Simulation summary

r2SCAN+rVV10 gives a single Ru adatom on Cu(100) with Pb in a quarter of its top layer (remark: the adatom is metastable, as it's lower once it enters or rearranges the surface; the added element's arrangement is assumed) a distance to the nearest Cu atom (at its lowest site) of 2.39 Å, a height above the clean surface's outermost atom (at its lowest site) of 0.91 Å, a Bader charge (at its lowest site) of -0.08 e and a magnitude of its Hirshfeld spin moment (at its lowest site) of 2.09 μB.